First-principles data

* Br3ClF4Rb2Sc2 (I4mm): DD-RSH-CAM calculated Eg^dir 7.878 eV
* AuGa2Zr (P4/mmm): DFT (PBEsol) (ρλ)_avg over directions 14.63 10⁻¹⁶ Ω m², resistivity–mean free path product in the basal plane 16.95 10⁻¹⁶ Ω m², bulk resistivity × MFP, c direction 11.48 10⁻¹⁶ Ω m², Poisson's ratio (Voigt–Reuss–Hill average) 0.313, polycrystalline P-wave velocity 4.429 km/s, polycrystalline transverse sound velocity 2.312 km/s
* Ba4MnZn3Ge4 (I-42m): DFT (PBEsol) formation energy -0.44 eV per atom
* ordered AgZnAl0.5Ga0.5Te3 (P1), at 6 GPa: HSE06 hybrid DFT cell volume per atom 27.3 Å³/atom
* Al3Ga3InP4Sb3 (Cm): HSE06 hybrid DFT mean bond length at the Ga site for 4-fold coordination 2.506 Å, mean bond length at the Al site for 4-fold coordination 2.499 Å
* ordered HgS0.25Se0.5Te0.25 (P4/mmm): DFT (PBEsol) softest optical mode frequency at q = 0 (negative if unstable) 24.70 cm⁻¹
* Au2MgY (Fm-3m): r2SCAN meta-GGA DOS within ~0.2 eV of EF 0.502 states/eV per atom, mean carrier speed at the Fermi energy 7.793 10⁵ m/s, direction-averaged Drude plasma frequency 6.631 eV, (ρλ)_avg over directions 9.948 10⁻¹⁶ Ω m²
* BiS2Sc (P1): rev-vdW-DF2 formation energy -1.39 eV per atom
* ordered ZrS0.75Se0.5Te0.75 (P3m1): SCAN+rVV10 DOS within ~0.4 eV of EF 0.411 states/eV per atom
* Al5Ni2Ru3 (P2/m): HSE06 hybrid DFT cell volume per atom 12.6 Å³/atom
* Al5AsN2Sb2 (R3m): r2SCAN meta-GGA (remark: doubtful: it relaxed to a cell whose proportions differ from the given one's by over 8%) softest optical mode frequency at q = 0 (negative if unstable) 38.69 cm⁻¹
* Al6CuGeLa2 (P4mm): DFT (PBEsol) formation energy -0.44 eV per atom